Calculated properties

MnIrO₄ (P2/m), +2% biaxial strain in the (100) plane | mBEEF (remark: doubtful) | net magnetic moment 0.3 μB/atom
Ti₂CuAl₃ (P6₃/mmc), +3.6% shear strain between [11-20] and [0001] | r2SCAN | net magnetic moment 0.3 μB/atom
Ca₄Cu₈SnGeAs₆ (I-42m) | r2SCAN | calculated band gap 0.0 eV
Ba₂CuWO₆ (I4/mmm) | PBEsol | density of states within about 0.2 eV of the Fermi level 0.139 states/eV per atom | spin polarisation near the Fermi level -16.71 % | largest spin moment on one atom 0.549 μB
MnOsSi₂ (P2₁), at 3 GPa | r2SCAN | net magnetic moment 0.6 μB/atom
YOBr (P4/nmm) | r²SCAN+D3(BJ) | mean electron effective mass 0.65 m_e
ZrNbInC (P-3m1) | PBEsol | bulk modulus 149 GPa
Gd₂CoAl₄Pb₂ (I4/mmm) | MACE-MPA-0 (machine-learned potential) | formation energy -0.4 eV/atom